Calculated properties

Crystal & Symmetry & System & Functional & Remark & Result \\
\hline
clean β-Si$_3$N$_4$(0001) surface & - & surface N atom (bonded to 2 Si, and to C of the adsorbate; 0.3 Å below the adsorbate-free surface's top heavy atom; one of 2 alike) beside reacted acetylacetone (enol) (split into C5H7O2 (on N and Si) and H (on N)), areal coverage of 0.67 per square nanometer & r2SCAN on r2SCAN+rVV10 geometries & the surface is metastable, as it has a lower form; other products may be lower & Bader effective charge of nitrogen in the ground state -1.91 e; final-state partial charge on N from Bader analysis, including the charge of the core hole -1.52 e \\
wurtzite AlN & P63mc & Mg on Al's site next to a vacancy of N, charge +2, atom: N with 3 Al at 1.83 to 1.88 Å and 1 Mg at 1.98 Å, 2.0 Å from the defect & r²SCAN & - & ground-state partial charge on nitrogen from Bader analysis -2.36 e; N Bader charge variation ΔQ with respect to the perfect lattice 0.04 e \\
bare Mo(110) & - & N atom (in C2H6N; bonded to 2 C, and to 2 Mo of the surface) of reacted Mo(NtBu)2(NMe2)2 (split into C10H24MoN3 (on Mo) and C2H6N (on Mo)), coverage 0.65 per nm² & r2SCAN on r2SCAN+rVV10 geometries & other products may be lower & Bader effective charge of nitrogen in the ground state -1.21 e; final-state partial charge on N from Bader analysis, including the charge of the core hole -1.20 e; ΔN$_{Bader}$ of the adsorbate (core-hole state minus ground state, overestimates charge transfer) 0.59 \\
α-cristobalite SiO2(101) with 4.9 Si-CH3 per nm² & - & N atom (in N2O; bonded to N, and to C of the surface) of reacted N2O (turned into CH3N2O (with CH3 from the slab, on Si)), coverage 0.61 per nm² & r2SCAN on r2SCAN+rVV10 geometries & other products may be lower; less sure, as electrons probably drifted into a level that the hole pulls down & final-state partial charge on N from Bader analysis, including the charge of the core hole -0.67 e; ΔN$_{Bader}$ of the adsorbate (core-hole state minus ground state, overestimates charge transfer) 0.44 \\
clean RuAl(110) & - & N atom (bonded to N, and to Ru of the surface) of intact adsorbed N2O, areal coverage of 1.00 per square nanometer & r2SCAN on r2SCAN+rVV10 geometries & at best metastable, as a reacted form is lower & Bader effective charge of nitrogen in the ground state -0.40 e; final-state partial charge on N from Bader analysis, including the charge of the core hole -0.76 e; ΔN$_{Bader}$ of the adsorbate (core-hole state minus ground state, overestimates charge transfer) 0.91 \\
wurtzite GaN & P63mc & Sn on Ga's site next to interstitial N, charge 0 & r²SCAN & - & atoms-in-molecules (AIM) charge of one nitrogen atom 2.9 Å from the defect's center -1.60 e; atoms-in-molecules (AIM) charge of one gallium atom 3.0 Å from the defect's center 1.62 e; atoms-in-molecules (AIM) charge of one gallium atom 3.1 Å from the defect's center 1.60 e; atoms-in-molecules (AIM) charge of one nitrogen atom 3.1 Å from the defect's center -1.60 e; atoms-in-molecules (AIM) charge of one nitrogen atom 3.2 Å from the defect's center -1.60 e; atoms-in-molecules (AIM) charge of one nitrogen atom 3.4 Å from the defect's center -1.61 e \\
pristine am-InGaZnO$_4$ surface & - & N atom (bonded to 2 C and In, and to Ga of the surface) of intact adsorbed In(NMe2)3, areal coverage of 0.86 per square nanometer & r2SCAN on r2SCAN+rVV10 geometries & one small patch, and a learned potential made the glass & Bader effective charge of nitrogen in the ground state -1.22 e; final-state partial charge on N from Bader analysis, including the charge of the core hole -1.18 e; ΔN$_{Bader}$ of the adsorbate (core-hole state minus ground state, overestimates charge transfer) 0.27 \\
adsorbate-free Ru(0001) & - & N atom (bonded to N, and to 3 Ru of the surface) of intact adsorbed N2O, areal coverage of 0.99 per square nanometer & r2SCAN on r2SCAN+rVV10 geometries & at best metastable, as a reacted form is lower & Bader effective charge of nitrogen in the ground state -0.60 e; final-state partial charge on N from Bader analysis, including the charge of the core hole -0.74 e; ΔN$_{Bader}$ of the adsorbate (core-hole state minus ground state, overestimates charge transfer) 0.96 \\
TiN(001)/a-Al$_2$O$_3$/TiN(001) stack with 5.2 extra O atoms per nm² & - & N atom (bonded to 5 Ti at 2.04 to 2.16 Å; 4.0 Å from the defect's centre; in the electrode's outer plane) at Y on Al's site (3.6 Å into the amorphous Al2O3 from the electrode's outer plane) in a stack & r²SCAN & one small model of the interface; the stack has a lower, rebuilt form; includes a wider rearrangement of the stack; atoms move off their sites & Bader atomic charge Q$_B$(N) in the electronic ground state -1.66 e \\
hydroxylated monoclinic ZrO2(-111), with 4.5 bridging OH per nm² & - & N atom (in C4H13N2OZr; bonded to 2 C and Zr, and to Zr of the surface) of the adsorbed product of the step O-Zr(NMe2)3* + H2O → O-Zr(NMe2)2(OH)* + HNMe2 (earlier: Zr(NMe2)4 binds at O-H and loses NMe2 as HNMe2), coverage 0.75 per nm² & r2SCAN on r2SCAN+rVV10 geometries & the product may have lower forms & Bader effective charge of nitrogen in the ground state -1.31 e; final-state partial charge on N from Bader analysis, including the charge of the core hole -1.22 e; ΔN$_{Bader}$ of the adsorbate (core-hole state minus ground state, overestimates charge transfer) 0.22 \\
clean TiN(100) & - & surface N atom (bonded to 5 Ti; level with the surface's top heavy atom; one of 13 alike) & r2SCAN on r2SCAN+rVV10 geometries & - & Bader effective charge of nitrogen in the ground state -1.75 e; final-state partial charge on N from Bader analysis, including the charge of the core hole -1.48 e \\
gaseous bis(tert-butylimido)bis(dimethylamido)tungsten (W(NtBu)2(NMe2)2) & - & N atom (bonded to C and W; one of 2 alike), molecule in vacuo & r2SCAN on r2SCAN+rVV10 geometries & - & Bader effective charge of nitrogen in the ground state -1.23 e; final-state partial charge on N from Bader analysis, including the charge of the core hole -1.12 e \\